Simulation summary

| Formula | System | Method | Remark | Result |
|---|---|---|---|---|
| atomic Al adsorbed on the Al-terminated (101) surface of Al3Hf (Strukturbericht D0_22) | most stable termination, unreconstructed | RPBE + transition-state theory with r²SCAN vibrations | the same calculation in r2SCAN missed its lab check on pure metals' adatoms | log10 of the defect's own diffusion coefficient in cm²/s at 300 °C (across [010]) -3.5; log10 of the surface mass-transport diffusivity δD in cm³/s at 100 °C (across [010], stoichiometric crystal) -23.6; log10 of the surface mass-transport diffusivity δD in cm³/s at 300 °C (across [010], stoichiometric crystal) -18.5; log10 of the surface mass-transport diffusivity δD in cm³/s at 400 °C (across [010], stoichiometric crystal) -17.0 |
| rutile VO2 | - | RPBE//rev-vdW-DF2 | not checked against measurements; has imaginary modes; open d shells are described poorly without a U | harmonic free energy of formation at 200 °C (from solid V and O2 gas at 1 bar) -1.871 eV/atom; harmonic free energy of formation at 300 °C (from solid V and O2 gas at 1 bar) -1.814 eV/atom; harmonic free energy of formation at 400 °C (from solid V and O2 gas at 1 bar) -1.757 eV/atom |
| the reaction Mo(CH2CHCH2)4(g) + 12 H2O(g) → Mo(s) + 12 CO(g) + 22 H2(g) | - | ωB97M-V with measured sublimation enthalpies | this method missed its lab check | reaction enthalpy at 298 K 13.07 eV |
| uptake of one C10H16N2O8 molecule by [Zr(OH)4(H2O)2](aq) to produce [Zr(C10H12N2O8)(H2O)2](aq) with loss of 4 H2O | ligand, in any protonation state: ethylenediaminetetraacetate | ωB97M-V/SMD//B3LYP-D4 with no outer waters | not checked against measurements, and ωB97M-V/SMD's mean absolute error on binding constants is 8.1 log units | log10 of the equilibrium constant at 25 °C 35.8; standard Gibbs energy of reaction at 25 °C -204.5 kJ/mol |